First-principles data

## wurtzite AgBr (P63mc), (11-20) facet, 8.7 Å thin film
DFT-PBEsol results
surface energy: 0.09 J/m²

## tantalum niobium nitride (TaNbN2) (P-6m2)
DFT (LDA) results
density of states within about 0.2 eV of the Fermi level: 0.086 states/eV per atom

## In2Ga2As3Sb (Cm)
DFT-PBEsol results
remark: doubtful
elastic Debye temperature: 258.3 K

## CaPbB4C4 (I422)
DFT-PBE results
theoretical band gap: 0.30 eV

## SnGeSi (Cm), (010) facet, 6.2-Å-thick slab passivated with hydrogen
revPBE+D3(BJ) results
ionization potential: 4.75 eV

## Al4PAs2Sb (P-42m)
GFN1-xTB (tight binding) results
elastic Debye temperature: 306.1 K

## gamma TiAl, (110) facet, 17.9 Å thin film
DFT-PBE results
density of states within about 0.2 eV of the Fermi level: 0.967 states/eV per atom

## Co-Ni-Al compound Co2NiAl (I4/mmm), (100) facet, 7.0 Å thin film
DFT-PBEsol results
net magnetic moment: 0.73 μB per atom